* Sr4Nb5O15 (space group C2/m), (100) surface: r2SCAN+rVV10 surface energy 1.66 J/m2
* ordered Mg0.75Zn0.25Te (space group I-42m, no. 121): hybrid DFT (HSE06) calculated band gap 2.92 eV
* Ag2In2GeS6 (space group Cc, no. 9): DFT (r2SCAN) bulk modulus 37 GPa
* Cu2ZnSiSeS3 (space group Cm): the study of doping limits (r2SCAN, against HSE06's band edges) n-type doping limit below the conduction-band bottom 1.46 eV, p-type doping limit above the valence-band top 0.18 eV, lower doping limit 0.18 eV
* PbTe3 (space group P4/mmm, no. 123): DFT (r2SCAN) calculated band gap 0.00 eV
* Y6Se3S2 (space group R-3m, no. 166): DFT (r2SCAN) net magnetic moment 0.00 μB/atom
* ThGa2 (space group P6/mmm, no. 191): r2SCAN+rVV10 net magnetic moment 0.00 μB/atom
* Ni8InSn8O3(BO3)15 (space group R3, no. 146): r2SCAN+U density 5.29 g/cm³, energy above competing phases 38 meV/atom
* kotulskite (PdTe), (20-21) surface plane: DFT (PBEsol) work function 4.77 eV
* ZrMnSi (space group Pnma, no. 62), (112) surface plane: DFT (r2SCAN) surface energy 2.00 J/m2
* CuAlTeS (space group I2_12_12_1, no. 24): hybrid DFT (HSE06) calculated least direct gap 1.77 eV, calculated band gap with spin-orbit coupling 1.65 eV
* FeAs3O9 (space group Cc, no. 9), neutral oxygen vacancy: r2SCAN+U change of the net moment by a vacancy 0.00 μB